DFT results

MgMoRh2 (P4/mmm)
functional: GGA-PBEsol
elastic stiffness coefficient c33: 220.2 GPa
elastic stiffness coefficient c44: 121.7 GPa
polarization-averaged intraband plasma energy: 6.362 eV
ab-plane unscreened plasma frequency: 6.230 eV
free-carrier plasma energy in the c direction: 6.619 eV
direction-averaged ρλ: 7.344 10⁻¹⁶ Ω m²

TaNb2W2Ru (Cmmm)
functional: GAM
D(E) averaged from about 0.2 eV below to about 0.2 eV above EF: 0.876 states/eV per atom

TiW2 (P-3m1)
functional: AM05
ΔHf: -0.07 eV per atom

SnGe7Si4 (P1)
functional: HISS+SOC
calculated direct gap Eg,dir: 1.229 eV

V6TaMo (P4/mmm)
functional: r²SCAN
D(E) averaged from about 0.2 eV below to about 0.2 eV above EF: 1.563 states/eV per atom

TaNb2Hg6In3 (Cmmm)
functional: PET-OMAD-S (machine-learned potential)
volume: 21.8 Å^3/atom

InB4NAs4 (R3m), +2.4% (10-10) biaxial strain, out-of-plane dimension fixed
functional: PBE0
calculated band gap Eg: 1.33 eV

TaSn3Se8 (P2/m)
functional: r²SCAN+D3(BJ)
ΔHf: -0.54 eV per atom